Computed values

1. ordered Al₀.₂₅Ga₀.₇₅SBr (Cm, monoclinic): DSH theoretical bandgap 4.64 eV
2. TaW4 (I4/m): MS-B86bl (remark: doubtful: it includes the strain energy of another functional's geometry) E_f -0.08 eV/atom
3. RbCdCl₂Br (P4/mmm, tetragonal): r²SCAN0 atomic volume 29.8 Å³/atom
4. Ni₂Pd₅ (C2/m, monoclinic): DFT (PBEsol) DOS near EF (about ±0.2 eV) 1.667 states/eV per atom, spin polarization near the Fermi level -61.69 %, maximum local spin moment 0.882 μ_B
5. Pt2RhCoAl4 (Cmmm): hybrid DFT (HSE06) theoretical bandgap 0.00 eV
6. C₂₀H₂₈Br₂O₄ (P2₁/c, monoclinic): HSEsol theoretical lowest direct band-gap energy E_dir 4.976 eV
7. Pb₃Y₂MoO₉ (P3̄m1, trigonal): PET-OMat-S (machine-learned potential) min. optical phonon freq. at Γ (imag. as negative) -110.7 cm-1
8. NaHgF3 (R3c): DFT-LDA (remark: doubtful: it relaxed to a cell whose proportions differ from the given one's by over 8%) E_f -2.44 eV/atom